According to r²SCAN0, Al7GaN4P4 [P1] (remark: doubtful: it includes the strain energy of another functional's geometry) has an E_mix (ref. Ga2NP and Al2NP, both Cm) of 18.87 meV/atom.

According to HSE06 hybrid DFT, Al5Ga3N4P4 [P1] has an E_mix (ref. Ga2NP and Al2NP, both Cm) of 37.60 meV/atom.